Computed values

non-crystalline HfO2 layer over a non-crystalline In3GaZn2O8 underlayer, O atom (bonded to 3 Hf at 2.03 to 2.14 Å; 2.7 Å from the defect's centre; 4.0 Å into the amorphous HfO2 from the interface) at interstitial O (charge -2; 2.7 Å into the amorphous HfO2 from the interface) in a stack
functional: r2SCAN ΔSCF on HSE06 geometries
remark: atoms' shifts narrowly missed their lab check; one small model of the interface; includes a wider rearrangement of the stack; atoms move off their sites
O 1s core-level shift relative to the same atom in the defect-free structure: -1.00 eV

amorphous Ga2O3, O atom (neighbours Ga at 1.83 Å (which has 4 O), Ga at 1.89 Å (5 O), Ga at 2.01 Å (6 O)), defect-free, quenched sample 6
functional: HSE06 ΔSCF on r2SCAN geometries
remark: not checked against measurements; a learned potential made the glass
O 1s binding energy relative to the average for oxygen in the defect-free film: -0.05 eV

clean (0001) surface of hexagonal La2O3, O atom (in OH; bonded to H, and to 3 La of the surface; donating an H bond to O) of reacted H2O2 (split into 2 × OH (on La)), coverage 0.83 × 10¹⁴ cm⁻²
functional: HSE06 ΔSCF on r2SCAN+rVV10 geometries
remark: its lab check passed, but had no case like this; the substrate's O line converged slowly; other products may be lower; a little less sure, as it converged slowly
O 1s relative binding energy (substrate line set to zero): 2.04 eV

amorphous In-Ga-Zn oxide (In:Ga:Zn = 1:4:1), O atom (neighbours Ga at 1.84 Å (which has 4 O), Ga at 1.87 Å (4 O), Ga at 1.88 Å (4 O); 2.55 Å from the defect) at an O vacancy (charge 0; the missing O was bonded to 3 Ga; nearest metals Ga at 1.4 Å, Ga at 1.7 Å, Ga at 2.4 Å, Ga at 3.5 Å and In at 3.6 Å)
functional: LAK ΔSCF on r2SCAN geometries
remark: not checked against measurements; a learned potential made the glass
O 1s binding energy relative to the average for oxygen in the defect-free film: 0.90 eV

non-crystalline Al2O3 layer over a non-crystalline In3GaZn2O8 underlayer, O atom (bonded to 1 Zn at 1.88 Å, 1 Ga at 1.92 Å and 1 In at 2.05 Å; 1.7 Å from the defect's centre; 5.9 Å into the amorphous In3GaZn2O8 from the interface) at an O vacancy (charge +2; 6.8 Å into the amorphous In3GaZn2O8 from the interface) in a stack
functional: HSE06 ΔSCF
remark: atoms' shifts narrowly missed their lab check; one small model of the interface; includes a wider rearrangement of the stack; an unsure alignment
O 1s core-level shift relative to the same atom in the defect-free structure: -0.25 eV

GaN(0001) with an overlayer of Al2O3, O atom (bonded to 1 H at 1.00 Å, 1 Al at 1.84 Å and 1 Ga at 1.93 Å; bonded to the added H; 0.8 Å into the amorphous Al2O3 from the interface at the Ga face (0001) of GaN) at an O vacancy with added 2 H (charge +4; 1.7 Å into the amorphous Al2O3 from the interface at the Ga face (0001) of GaN) in a stack
functional: r2SCAN ΔSCF on HSE06 geometries
remark: atoms' shifts narrowly missed their lab check; one small model of the interface; the glass has partly ordered; includes a wider rearrangement of the stack; the passivant doesn't stay bonded at the defect
ΔEB(O 1s) referenced to the average line position inside the a-Al2O3 layer without the defect: 2.20 eV

amorphous In-Ga-Zn oxide (In:Ga:Zn = 3:2:1), O atom (neighbours In at 2.06 Å (which has 5 O), In at 2.07 Å (6 O), In at 2.14 Å (6 O)), defect-free, quenched sample 5
functional: HSE06 ΔSCF on r2SCAN geometries
remark: not checked against measurements; a learned potential made the glass
O 1s binding energy relative to the average for oxygen in the defect-free film: -0.69 eV

(100)-oriented Si0.5Ge0.5 with a bare surface (tilted dimers, p(2×2) superstructure), O atom (bonded to C, and to Si of the surface) of intact adsorbed acetylacetone (enol), coverage 0.82 × 10¹⁴ cm⁻²
functional: HSE06 ΔSCF on r2SCAN+rVV10 geometries
remark: not checked against measurements; one random arrangement of the alloy
O 1s XPS chemical shift from O bound to C in gas-phase acetylacetone (Hacac): -0.46 eV

amorphous In-Zn-O with In:Zn = 1:2, O atom (neighbours Zn at 1.94 Å (which has 5 O), In at 2.10 Å (6 O), In at 2.14 Å (6 O), In at 2.28 Å (5 O)), melt-quench model no. 5, without defects
functional: HSE06 ΔSCF on r2SCAN geometries
remark: not checked against measurements; a learned potential made the glass
O 1s binding energy relative to the average for oxygen in the defect-free film: -0.20 eV

non-crystalline Al2O3 layer over a non-crystalline SiO2 underlayer, O atom (bonded to 2 Al at 1.68 to 1.70 Å with an angle of 164°; 3.0 Å from the defect's centre; 4.8 Å into the amorphous Al2O3 from the interface) at an O vacancy with added 2 H (charge 0; 2.2 Å into the amorphous Al2O3 from the interface) in a stack
functional: HSE06 ΔSCF
remark: atoms' shifts narrowly missed their lab check; one small model of the interface
O 1s core-level shift relative to the same atom in the defect-free structure: -0.09 eV

(0001) face of beta-Si3N4 bearing 6.0 NH2 and 6.0 NH species per square nanometre, O atom (in C9H21O3Ti; bonded to C and Ti; one of 3 alike) of the adsorbed product of the step N-H* + Ti(OiPr)4 → N-Ti(OiPr)3* + iPrOH, coverage 0.67 × 10¹⁴ cm⁻²
functional: r2SCAN ΔSCF on r2SCAN+rVV10 geometries
remark: not checked against measurements; the product may have lower forms
ΔEB O 1s vs. gas-phase Ti(OiPr)4 O bonded to C and Ti: -0.90 eV
initial-state part of the O 1s shift (relative to O bonded to C and Ti in gaseous Ti(OiPr)4): -0.09 eV

amorphous Ga-Zn-O with Ga:Zn = 2:1, O atom (neighbours Zn at 1.86 Å (which has 4 O), Ga at 1.89 Å (5 O), Ga at 1.92 Å (5 O)), melt-quench model no. 5, without defects
functional: HSE06 ΔSCF on r2SCAN geometries
remark: not checked against measurements; a learned potential made the glass
O 1s binding energy relative to the average for oxygen in the defect-free film: -0.29 eV